| crystal | space group | method | V/N [A^3/atom] |
|---|---|---|---|
| PbCd₄SeTe₄ | I4/mmm | r2SCAN | 28.4 |
| Mg₄Zn₄Se₃S₅ | P1 | HSE06 | 22.6 |